r2SCAN+rVV10 predicts that Ge4SbTe5 (Immm) has a formation enthalpy of 0.01 eV per atom.
DFT (r2SCAN) gives V7Pd (Im-3m) a formation enthalpy of -0.06 eV per atom.
r2SCAN+rVV10 gives TcIn (P4/nmm) a formation enthalpy of 0.06 eV per atom.
DFT (PBEsol) predicts that Y3MgAl (Cmcm) has a formation enthalpy of -0.22 eV per atom.